First-principles data

first transition state for cleavage of the Si–Ge bond in the SiGe cluster model SiH(GeH$_3$)(OH)-GeH$_3$ by NH$_2$O⁻ in aqueous solution, 3 further explicit waters, etchant at 1 mol/L, associative path; at this point: Si-O forms and H transfer / ωB97M-V/SMD//B3LYP-D4 / Wiberg bond order (WBO) of the silicon–germanium bond to the leaving group: 0.92 / intrinsic atomic orbital (IAO) charge on the Si center: 0.80 e / IAO charge on the leaving Ge: 0.16 e / Wiberg bond index of the forming Si–O bond: 0.17